DFT results

Formula	Symmetry	System	Theory	Remark	Result
thermally activated ALD of IrSi using Ir(C5H5)(CO)2/Si3H8 cycles on IrSi(011) terminated by silicon (cell edges b < a < c)	-	doses: 10 Pa for 2 s then 100 Pa for 10 s, with 5 s purges	a mean-field microkinetic model on RPBE//rev-vdW-DF2 (worse than guessing on published processes)	this model missed its lab check; growth from the precursor alone may be false; the precursor already loosens a ligand as it lands; the model has no sink for the precursor's carbon, so any that stays limits growth; no growth of IrSi, with solid C favoured; that may be false, as this functional puts deposition too far uphill	net GPC (Ir, 100 °C) 0.00 atoms/nm²; net GPC (Si, 100 °C) 0.00 atoms/nm²
diamond cubic silicon	Fd-3m, no. 227	substitutional zinc impurity adjacent to a substitutional aluminum impurity, charge -1, atom: Zn with 3 Si at 2.32 to 2.33 Å and 1 Al at 2.75 Å, part of the defect	HSE06 ΔSCF on r2SCAN geometries	such values missed their lab check, which had only other elements; one k-point can split like atoms by about 0.3 eV	Zn 2p binding energy minus that of zinc substituting for silicon in charge state -2 1.13 eV